Simulation summary

crystal; space group; functional; minimum interatomic distance [Å]
CsVSe₂; C2/c, No. 15; r²SCAN; 2.395
Co₂PtNi₃Al₆; P2/m, No. 10; r²SCAN; 2.434
Sr₂Pt₂In; C2/c, No. 15; r²SCAN; 2.695
ScZr₂Au₆; C2/m, No. 12; r²SCAN; 2.868